Within r²SCAN, the Cu 2p core level of Ba2CuO3 (Immm) (reference: copper, in space group 225) (remark: Divalent Cu's line probably comes out about 2 eV too low, so even the shift's sign may be wrong) is found to have a binding energy below the valence band edge of 931.94 eV, a BE shift of -0.76 eV and a final-state relaxation component of ΔBE of -0.88 eV. Within r2SCAN shifted to the HSE06 gap, RbAlH2 (Pnma) is found to have a direct contribution to the absorption coefficient at 589 nm of 9.8 per μm. Y2Ir2Ge (C2/c) was studied in r²SCAN, where its electric field gradient V$_{zz}$ at Ir equals -30.8 ×10²¹ V/m², its (V$_{xx}$ − V$_{yy}$)/V$_{zz}$ at the Ir site equals 0.89, its magnitude of the Ir quadrupole coupling constant equals 608 MHz and its maximum iridium nuclear quadrupole resonance (NQR) frequency equals 342 MHz. Hf$_3$O$_3$N$_2$ (Cmcm, no. 63) was studied in r²SCAN, where its electron polaron mass equals 2.5 mₑ. Ba$_6$PtCu (R$\bar{3}$, no. 148) was studied in r²SCAN, where its electric field gradient V$_{zz}$ at Ba equals -7.23 ×10²¹ V/m², its (V$_{xx}$ − V$_{yy}$)/V$_{zz}$ at the Ba site equals 0.34, its magnitude of the Ba quadrupole coupling constant equals 41.3 MHz, its maximum barium nuclear quadrupole resonance (NQR) frequency equals 21.0 MHz, its electric field gradient V$_{zz}$ at Pt equals 1.25 ×10²¹ V/m² and its (V$_{xx}$ − V$_{yy}$)/V$_{zz}$ at the Pt site equals 0.00. AgPdTeO$_6$ (P$\bar{3}$1c, no. 163) was studied in r²SCAN, where its Curie transition temperature equals 157 K, its mean-field critical temperature equals 199 K, its Curie–Weiss θ equals 199 K, its stiffness constant D in the magnon dispersion E = Dq² equals 442 meV Å² and its A$_{exch}$ equals 1.6 pJ/m. Within r2SCAN with HSE06 band edges, a substitutional Hf impurity at the Zr site (HfZr) in tetragonal ZrO$_2$ (at the defect's most favorable μ limit) (remark: further charges may be stable) is found to have a ΔH$_f$ (E$_F$ = E$_{VBM}$ + E$_g$/2) of 0.15 eV. InGaCr$_2$O$_6$ (R3, no. 146) was studied in r2SCAN + SOC, where its magnetocrystalline anisotropy constant equals 0.018 MJ/m³ and its magneto-crystalline anisotropy energy E$_{MCA}$ equals 0.0059 meV per magnetic atom.